Simulation summary

Formula, Case, Functional, Remark, Result
YO + Br⁺ + 2e⁻ channel in the electron ionization of gas-phase YOBr, -, ωB97M-V//ωB97X-D3(BJ), not checked against measurements, thermochemical threshold energy at 0 K 15.83 eV
the gas-phase dissociation RhCp(OH2)⁻ (in loosely held pieces) → Rh(OH2) + Cp⁻, -, ωB97M-V//ωB97X-D3(BJ), not checked against measurements; a ground state's spin is unsure, dissociation energy at 0 K 1.85 eV
clean monoclinic HfO₂(1̄11) surface, "surface O atom (bonded to 2 Hf, and to Si of the adsorbate; 0.2 Å above the adsorbate-free surface's top heavy atom) beside reacted Si2Cl6 (split into Cl4Si2 (on Hf and O) and 2 × Cl (on Hf)), adsorbed at an areal density of 0.76/nm²", HSE06 ΔSCF on r2SCAN+rVV10 geometries, "its lab check passed, but had no case like this; other products may be lower", "core-level O 1s binding energy (from the vacuum level of the adsorbate-free surface, calibrated to one measured line) 536.86 eV; core-level O 1s binding-energy shift (relative to the substrate's own line) 1.38 eV"
magnesium oxide (MgO), "vacancy-assisted diffusion of substitutional In on Mg sites, path: the lowest for long-range travel, charge -1", DFT-HSE06, a rival form or path lies close; not checked against measurements, migration volume (positive if pressure raises the barrier) 2.8 Å³; slope of the migration barrier with tensile biaxial strain in the (001) plane (minimum over orientations) -114 meV/%; slope of the migration barrier with tensile biaxial strain in the (001) plane (maximum over orientations) -2 meV/%; slope of the migration barrier with tensile strain under uniaxial stress along [110] (minimum over orientations) -166 meV/%; slope of the migration barrier with tensile strain under uniaxial stress along [110] (maximum over orientations) 57 meV/%